{"formula": "amorphous-phase Si2N2O", "case": "reaction Si-O + H2O → Si-OH + H-O of one molecule with one Si-O bond, for one 1.63 Å Si–O bond selected for low transition-state energy, attacked Si coordinated by 3 O and 1 N, leaving O by 2 Si, Si–O–Si angle 120°", "xc": "r2SCAN+rVV10", "remark": "this method missed its lab check on reaction energies; a learned potential made the glass; the attacked bond doesn't fully break", "reaction energy (from the free gas and the empty glass, negative if favourable) [eV]": -0.76}
{"formula": "the reaction cyclo[CCH(O)CH2CH2CCHCH2CH2]* → cyclo[CCH(O)CH2CH2CCHCH2CH]* + H* on Ru(0001)", "xc": "RPBE//rev-vdW-DF2", "remark": "not checked against measurements", "reaction energy (each species adsorbed separately) [eV]": -0.23}
{"formula": "the reaction CH2CO* → CH2* + CO* on Ni-terminated δ-Ni2Si(100) (axes b < a < c)", "xc": "optB88-vdW//rev-vdW-DF2", "remark": "not checked against measurements", "reaction energy (each species adsorbed separately) [eV]": -0.58}
{"formula": "fluorinated (110)-oriented rutile SnO2 with a surface fluorine concentration of 9.3 atoms nm⁻²", "case": "ligand transfer F* + AlCl(CH3)2 → CH3* + AlFCl(CH3), which hands CH3 to a top Sn atom (originally bonded to 5 O and 1 F), surface area of 1.29 nm² per cell", "xc": "r2SCAN+rVV10", "remark": "not checked against measurements; other bonds change too; sensitive to the slab's thickness", "reaction energy (from the separated reactants to the separated products) [eV]": -1.45, "reaction energy (from the separated reactants to the adsorbed products, before desorption) [eV]": -1.90, "desorption energy of the gaseous product [eV]": 0.45}
{"formula": "CHNH(ads) → CH(ads) + NH(ads) on mixed-terminated (Si/Ti) Ti5Si3(0001)", "xc": "RPBE//rev-vdW-DF2", "remark": "not checked against measurements; its magnetic state may differ from rev-vdW-DF2's; the program warned about an electronic state", "reaction energy (each species adsorbed separately) [eV]": -1.08}
{"formula": "the reaction Mo(NH)(OH)Cl2* → Mo(OH)Cl2* + NH* on Mo/N-terminated β-Mo2N(001)", "xc": "optB88-vdW//rev-vdW-DF2", "remark": "this method puts whole depositions too far uphill; the program warned about an electronic state", "reaction energy (each species adsorbed separately) [eV]": 0.39}
{"formula": "the reaction Co(CO)2(NO)* → Co(CO)2* + NO* on Co/Si-terminated CoSi(100)", "xc": "optB88-vdW//rev-vdW-DF2", "remark": "this method puts whole depositions too far uphill", "reaction energy (each species adsorbed separately) [eV]": -0.01}
{"formula": "the reaction CCC* → C2* + C* on Si-terminated Mo3Si(110)", "xc": "optB88-vdW//rev-vdW-DF2", "remark": "not checked against measurements", "reaction energy (each species adsorbed separately) [eV]": 0.37}
{"formula": "SrTiO3(001) (tetragonal phase, SrO termination, no adsorbates)", "case": "etch step *OH + *OH → *O + H2O(g) (H2O forming from OH and a neighbouring OH; once the site has reacted with 2 HCl), surface area of 1.21 nm² per cell", "xc": "HSE06-D3(BJ)//r2SCAN+rVV10", "remark": "not checked against measurements; the initial surface may have a lower form; the product is barely a minimum", "reaction energy (to the adsorbed products, before desorption) [eV]": 0.49}
{"formula": "Rh(acac)3 + O → Rh(CH3C(O)CHC(CH2)O)(acac)2 + OH (reactants and products adsorbed on Rh(111))", "case": "acac: acetylacetonate", "xc": "rev-vdW-DF2", "remark": "this method puts whole depositions too far uphill", "reaction energy (each species adsorbed separately) [eV]": -0.91}
{"formula": "amorphous Al2SiO5", "case": "reaction Si-O + H2O → Si-OH + H-O of one molecule with one Si-O bond, at one 1.61 Å bond picked for a low product, with the attacked Si bonded to 4 O, and the leaving O to 1 Si and 1 Al at an angle of 113° to the bond", "xc": "rev-vdW-DF2 on r2SCAN+rVV10 geometries", "remark": "the same calculation in r2SCAN+rVV10 missed its lab check on reaction energies; a learned potential made the glass; other bonds change too; the search is unsure in glasses with a metal", "reaction energy (from the free gas and the empty glass, negative if favourable) [eV]": -0.83}
{"formula": "the reaction WOF2* → WF2* + O* on Si-terminated tetragonal WSi2(112)", "xc": "RPBE//rev-vdW-DF2", "remark": "this method puts whole depositions too far uphill; the surface itself rearranges", "reaction energy (each species adsorbed separately) [eV]": -0.34}
{"formula": "elementary step CHCHCCCH2CHC* + O* → CCHCH2CCCHC* + OH* on Ir(111)", "xc": "optB88-vdW//rev-vdW-DF2", "remark": "not checked against measurements", "reaction energy (each species adsorbed separately) [eV]": 0.59}
{"formula": "amorphous WO3 with an OH density of 4.1 nm⁻², as a model of native W oxide", "case": "reaction O-H* + Hf(NMe2)4 → O-Hf(NMe2)3* + HNMe2 (Hf(NMe2)4 = tetrakis(dimethylamido)hafnium) at a full inhibitor layer of acetic acid (bound by AcOH + OH* → C2H3O2* + H2O; 3.4 per nm²), A = 1.46 nm² per cell", "xc": "optB88-vdW//r2SCAN+rVV10", "remark": "not checked against measurements; may be too low, as electrons probably enter the slab's coarsely sampled conduction band; one patch of a glass that a learned potential made", "reaction energy (from the separated reactants to the adsorbed products) [eV]": -2.18, "reaction energy (from the separated reactants to the separated products) [eV]": -1.90}
{"formula": "CH3CH2CH3(ads) → CH3CH2CH2(ads) + H(ads) on Si-terminated PtSi(011) (axes b < a < c)", "xc": "optB88-vdW//rev-vdW-DF2", "remark": "not checked against measurements", "reaction energy (each species adsorbed separately) [eV]": -0.99}
{"formula": "cyclo[C(CC)CCH(O)CCHCH]* → cyclo[CCCH(O)CCHCH]* + C2* on the Mo(111) surface", "xc": "r2SCAN+rVV10//rev-vdW-DF2", "remark": "not checked against measurements", "reaction energy (each species adsorbed separately) [eV]": 0.01}
{"formula": "Cu2O(100) with 5.6 bridging OH/nm² (model of native copper oxide)", "case": "reaction [C2H3O2]* + Ru(tmm)(CO)3 → [C2H3O2]Ru(tmm)(CO)2* + CO (Ru(tmm)(CO)3 = tricarbonyl(trimethylenemethane)ruthenium) at a full inhibitor layer of acetic acid (bound by AcOH + OH* → C2H3O2* + H2O; 5.6 per nm²), A = 1.43 nm² per cell", "xc": "optB88-vdW//r2SCAN+rVV10", "remark": "not checked against measurements; the separated products may be too high", "reaction energy (from the separated reactants to the separated products) [eV]": 0.89}
{"formula": "Cu(100) whose terrace holds 3.9 Br atoms per nm²", "case": "etch step *CuBr + *Br → CuBr2(g) (the Cu is an adatom, and takes Br from the terrace), surface area of 1.01 nm² per cell", "xc": "RPBE//r2SCAN+rVV10", "remark": "not checked against measurements; the open-shell product is less sure", "reaction energy (to the separated products) [eV]": 1.76, "desorption energy of the gaseous product [eV]": 1.99}
{"formula": "N atom transfer from adsorbed CH2N to the Si-terminated Mo5Si3(110) surface, leaving CH2*", "xc": "rev-vdW-DF2", "remark": "not checked against measurements", "reaction energy (each species adsorbed separately) [eV]": -0.12}
{"formula": "amorphous SiO2 with 4.1 OH per nm²", "case": "reaction [C11H19O2]* + HfCl4 → Cl* + [C11H19O2]HfCl3 at a full inhibitor layer of 2,2,6,6-tetramethyl-3,5-heptanedione (enol) (bound by Hthd + OH* → C11H19O2* + H2O; 1.4 per nm²), 1.45 nm² cell", "xc": "r2SCAN+rVV10", "remark": "not checked against measurements; one patch of a glass that a learned potential made; the reference layer relaxed to a lower form; the slab has a lower form", "reaction energy (from the separated reactants to the adsorbed products) [eV]": -0.22, "reaction energy (from the separated reactants to the separated products) [eV]": -0.04}
{"formula": "surface reaction CH3NHC_ads → CH3NC_ads + H_ads on CoAl(110), Al/Co termination", "xc": "RPBE//rev-vdW-DF2", "remark": "not checked against measurements", "reaction energy (each species adsorbed separately) [eV]": 0.03}
{"formula": "amorphous Al2O3 with 7.2 OH per nm²", "case": "reaction [C3H4F3S]* + MoO2Cl2 → Cl* + [C3H4F3S]MoO2Cl at a full inhibitor layer of CF3C2H4SH (bound by CF3C2H4SH + OH* → C3H4SF3* + H2O; 2.7 per nm²), less one molecule per cell,, 1.11 nm² cell", "xc": "HSE06-D3(BJ)//r2SCAN+rVV10", "remark": "not checked against measurements; one patch of a glass that a learned potential made; other bonds change too; the slab has a lower form", "reaction energy (from the separated reactants to the separated products) [eV]": -0.13}
{"formula": "a-TiO2 (4.1 OH/nm²)", "case": "reaction O-[C3H9Si]* + Ti(NMe2)4 → O-Ti(NMe2)3* + [C3H9Si]NMe2 (Ti(NMe2)4 = tetrakis(dimethylamido)titanium) at a full inhibitor layer of (dimethylamino)trimethylsilane (bound by SiMe3(NMe2) + H* → SiC3H9* + C2H7N; 3.4 per nm²), A = 1.46 nm² per cell", "xc": "optB88-vdW//r2SCAN+rVV10", "remark": "not checked against measurements; one patch of a glass that a learned potential made", "reaction energy (from the separated reactants to the adsorbed products) [eV]": 0.12}
{"formula": "elementary step CH2CHC* + O* → CHCHC* + OH* on Co(0001)", "xc": "RPBE//rev-vdW-DF2", "remark": "not checked against measurements", "reaction energy (each species adsorbed separately) [eV]": 0.29}
{"formula": "the reaction SiH2OCH(CH2N(CH3)2)(CH3)* → SiHOCH(CH2N(CH3)2)(CH3)* + H* on Ni/Si-terminated NiSi(111)", "xc": "optB88-vdW//rev-vdW-DF2", "remark": "not checked against measurements; the surface itself rearranges", "reaction energy (each species adsorbed separately) [eV]": -0.33}
{"formula": "a-Si3N4 with 4.3 NH2/nm² and 4.3 NH/nm²", "case": "etch step (*N)3Si(NH2) + HF(g) + NH3(g) → (*N)3SiF + NH3(g) + NH3(g) (HF replacing NH2, with NH3 as the proton's relay), at the silicon atom originally bound to nitrogen at 1.72, 1.75, 1.77 and 1.77 Å, with the 1.72 Å bond being cleaved, 1.16 nm² slab model", "xc": "HSE06-D3(BJ)//r2SCAN+rVV10", "remark": "not checked against measurements; its edge-sharing tetrahedra may be unusually reactive; one patch of a glass that a learned potential made; one site of one small amorphous model; the surface is metastable, as it has a lower form", "reaction energy (from the separated reactants to the separated products) [eV]": -0.95, "reaction energy (from the separated reactants to the adsorbed products, before desorption) [eV]": -1.61, "desorption energy of both gaseous products [eV]": 0.66}
{"formula": "the reaction Ti(N(CH3)2)2(Cp)* → Ti(N(CH3)2)(Cp)* + N(CH3)2* on N/Ti-terminated TiN(100)", "xc": "r2SCAN+rVV10//rev-vdW-DF2", "remark": "this method puts whole depositions too far uphill", "reaction energy (each species adsorbed separately) [eV]": 0.49}
{"formula": "amorphous SiOC (9 at.% C, no H, modeled as Si42C10O64)", "case": "reaction Si-O + HF → Si-F + H-O of one molecule with one Si-O bond, average of 3 typical bonds", "xc": "r2SCAN+rVV10", "remark": "this method missed its lab check on reaction energies; the glass is a bond-switching model; at some sites the attacked bond doesn't fully break", "reaction energy (from the free gas and the empty glass, negative if favourable) [eV]": 0.24}
{"formula": "a-HfO2 (6.7 OH/nm²)", "case": "reaction C2H3O2* + H2 → AcOH + H* at a full inhibitor layer of acetic acid (bound by AcOH + OH* → C2H3O2* + H2O; 6.7 per nm²), A = 1.19 nm² per cell", "xc": "rev-vdW-DF2//r2SCAN+rVV10", "remark": "r2SCAN+rVV10 missed its lab check on layers' densities and losses; one patch of a glass that a learned potential made", "reaction energy (from the separated reactants to the adsorbed products) [eV]": 1.73, "reaction energy (from the separated reactants to the separated products) [eV]": 2.29, "desorption energy of the gaseous product [eV]": 0.56}
{"formula": "reaction SiN(CH3)2* → N(CH3)2* + Si* on Si-terminated TiSi(210) (axes b < c < a)", "xc": "r2SCAN+rVV10//rev-vdW-DF2", "remark": "not checked against measurements", "reaction energy (each species adsorbed separately) [eV]": 0.32}
{"formula": "rebonded SB steps on clean Si(001)-(2×1)", "case": "reaction Ge2H6(g) → Ge2H5* + H* (dissociative adsorption) at two neighbouring rebonded atoms at a step's foot (bare Si and bare Si), A = 4.73 nm² per surface cell", "xc": "rev-vdW-DF2//r2SCAN+rVV10", "remark": "not checked against measurements; a structure isn't fully relaxed; its electronic state is in doubt; the steps were kept buckled, though a level form with spins is lower in some methods", "reaction energy (from the separated reactants to the product) [eV]": -2.47}
{"formula": "reaction Al(CH3CH(CH2)CH3)2* + ScCp2Cl* → Al(CH3CH(CH2)CH3)2Cl* + ScCp2* on Al/Sc-terminated Al3Sc(111)", "xc": "r2SCAN+rVV10//rev-vdW-DF2", "remark": "this method puts whole depositions too far uphill", "reaction energy (each species adsorbed separately) [eV]": 0.09}